DFT results

[BEEF-vdW] Zn2Co2Cr (space group #139): D(E) averaged from about 0.4 eV below to about 0.4 eV above EF = 0.822 states/eV per atom
[r2SCAN+D3(BJ)] InSb5Te9 (space group Cm): volume = 32.5 Å3/atom
[DD-RSH-CAM] Zn3S2Se (space group #115), Te dopant on a Se site (Te_{Se}), 1/8 substitution: computed largest eigenvalue gap in the neighborhood of the Fermi level = 3.093 eV, computed gap between the highest occupied and lowest unoccupied levels = 3.093 eV
[DFT-r2SCAN] PrY3Cu8P8 (space group I4mm) (remark: doubtful: it includes the strain energy of another functional's geometry): E_form = -0.72 eV atom⁻¹
[DFT-r2SCAN] Mg4Ag3Ge (space group R-3m), neutral Ge vacancy, 32-atom cell: average outward displacement of the defect's nearest neighbors = -0.077 Å, largest displacement magnitude among host-lattice atoms = 0.089 Å
[DFT-PBEsol] Cu2K4RaRb5Sb4 (space group #8), near configuration (remark: doubtful): pair interaction energy (negative = attractive) = 0.024 eV
[PET-MAD-S 1.6 (machine-learned potential)] SnPd5 (space group #155): bulk elastic modulus = 150 GPa
[MACE-MPA-0 (machine-learned potential)] Ru5TaSi4(101) slab (space group #123), 5.7 Å slab: surface energy σ = 2.50 J m-2
[DFT-PBEsol] CoPS(001) slab (space group #14), 13.3 Å slab: surface energy σ = 1.19 J m-2
[DFT-PBEsol] Ru2YGe2(100) slab (space group #139), 8.4 Å slab: electron work function = 4.45 eV
[HISS+SOC] SiTe (space group #36), 2D sheet, 1 monolayer: ionization potential = 5.07 eV
[DFT-HSE06] Al2Pd (space group #225), In dopant on an Al site (In_{Al}), 1/32 substitution: substitution energy E_sub = 0.55 eV
[DFT-PBEsol] PdPtTi2Ge2 (space group #6), neutral vacancy on the Ge sublattice (V_{Ge}) (site 7 of 8), supercell size: 48 atoms (remark: doubtful): total magnetization of the cell = 0.200 μB, largest on-site spin moment = 0.035 μB
[DFT-r2SCAN] CuSr2Ba(11-20) slab (space group #166), 10.9 Å slab: D(E) averaged from about 0.2 eV below to about 0.2 eV above EF = 1.286 states/eV per atom
[DFT-HSE06] CaC4O4(110) slab (space group #141), 4.9 Å slab: surface energy σ = 0.34 J m-2
[TPSS] Bi2LiK2Cs3 (space group #166): me* = 0.13 m₀
[vdW-DF2] CuRu6Ta5(001) slab (space group #71), 13.1 Å slab: electron work function = 5.03 eV
[DFT-PBEsol] Zn3CoMg2 (space group #166), neutral Co antisite on the Zn site (Co_{Zn}), relative to the pure elements, supercell of 24 atoms (remark: doubtful): E_form = 0.45 eV
[PBE0-1/3] NiZr2S4 (space group #8): computed largest eigenvalue gap in the neighborhood of the Fermi level = 1.990 eV, computed gap between the highest occupied and lowest unoccupied levels = 1.990 eV
[DFT-r2SCAN] Mo5TiTa2 (space group #69) (remark: doubtful: the k-mesh, or the interpolation on it, may be too coarse): unit cell dimension a = 6.374 Å, b-axis length = 6.375 Å, c lattice constant = 12.70 Å
[PET-OMAD-S+D3(BJ) (machine-learned potential)] GaAlAs2 (space group Pm), neutral Ga interstitial, 48-atom cell, from the pure elements: E_form = 1.86 eV
[DFT-PBEsol] TiCrC (space group R3m), (11-20) surface, 7.4 Å film: D(E) averaged from about 0.2 eV below to about 0.2 eV above EF = 0.827 states/eV per atom
[DFT-HSE06] In3Sc6CdMg2 (space group #12): bulk elastic modulus = 66 GPa
[DFT-r2SCAN] Tl2CsH3F6 (space group #12): volume = 20.4 Å3/atom
[r2SCAN0] Ba2SrIn3Sn3H3 (space group R3): computed bandgap energy = 1.63 eV
[rMS-RPBEl] W3NbSe6Te2 (space group #6), Ta dopant on a W site (Ta_{W}) (site 1 of 3), 1/6 substitution (remark: doubtful: it includes the strain energy of another functional's geometry): substitution energy E_sub = -0.78 eV
[PBEsol+DMFT] Al3Rh2(0001) slab (space group #164), 10.2 Å slab: largest local d moment surviving at long times in the paramagnet = 0.047 μB, max. instantaneous d moment = 1.088 μB, effective mass enhancement = 1.037
[DFT-HSE06] A15 CoV3, Hf dopant on a vanadium site (Hf_{V}), 1/24 substitution: substitution energy E_sub = 1.14 eV
[SevenNet-l3i5 (machine-learned potential)] Pt12ScMg3 (space group #123), neutral vacancy on the Pt sublattice (V_{Pt}) (site 2 of 5), relative to the pure elements, supercell of 32 atoms: E_form = 1.55 eV
[vdW-DF-cx] Mo3Nb (space group #225), Mn dopant on a Mo site (Mn_{Mo}) (next to 8 Mo), doped with 8.33% manganese (remark: doubtful): D(E) averaged from about 0.4 eV below to about 0.4 eV above EF = 0.562 states/eV per atom
[MACE-MPA-0 (machine-learned potential)] UAs (space group Fm-3m), (001) surface, 8.5 Å film: surface energy σ = 0.96 J m-2
[DFT-r2SCAN] Y8Ge5Sn (space group #82), neutral Sn antisite on the Ge site (Sn_{Ge}) (site 1 of 2), supercell size: 28 atoms: D(E) averaged from about 0.4 eV below to about 0.4 eV above EF = 0.385 states/eV per atom